DFT results

Crystal  Symmetry  Case  Method  Remark  Result
Cs$_{2}$SeF$_{2}$Cl$_{4}$  I4/mmm  Bi on the Se site, sublattice concentration 1/4  DFT-LDA  doubtful: the moment doesn't fit the electron count, so bands are partly filled on this k-mesh  total spin moment m$_{s}$ of the cell 0.833 μB; maximum spin magnetic moment on a single atom 0.134 μB
Ba2CaTaO6  C2/m  (010) surface, 11.9 Å film  HSE06 hybrid DFT  -  calculated band gap 0.00 eV
SnSbTe$_{3}$  P2$_{1}$/m  two-dimensional (2D) nanosheet, N = 2 layers  r2SCAN+SOC  -  work function Φ 4.91 eV
ordered Sn$_{0.5}$Ge$_{0.5}$Se  P2$_{1}$/c  two-dimensional (2D) nanosheet, 1-layer-thick film  rVV10  doubtful: it relaxed to a cell whose proportions differ from the given one's by over 8%  CBM depth below vacuum 3.55 eV